Computed values

Au<sub>3</sub>Ca<sub>3</sub>PSb<sub>2</sub> (P-6); PET-OMat-S (machine-learned potential); volume 23 Å³/atom
(100) CSi<sub>2</sub> surface (Imm2), t<sub>film</sub> = 8.0 Å; DFT (PBE); mean distance to the nearest neighbour 1.950 Å; distance between the film's outermost nuclei 7.765 Å; shortest distance between two atoms 1.810 Å
WTaS<sub>2</sub>Se<sub>2</sub> (P3m1); DFT (PBE) (remark: doubtful); density of states within about 0.4 eV of the Fermi level 0.354 states/eV per atom
orthorhombic tridymite (SiO<sub>2</sub>) (C222<sub>1</sub>), (110) facet, t<sub>film</sub> = 4.4 Å; PBE+D3(BJ); electron affinity 3.0 eV; vs observed: SiO2 (amorphous): electron affinity = 0.9 eV (298 K)